{"compound": "galenobismutite (PbBi₂S₄)", "method": "optB88-vdW", "enthalpy of formation [eV atom⁻¹]": -0.5}
{"compound": "Cr₂AlC MAX phase", "method": "RPBE", "length of lattice vector a [angstrom]": 2.869, "c-axis length [angstrom]": 12.818, "expt.": "a = 2.86, c = 12.82 Å (H phase)"}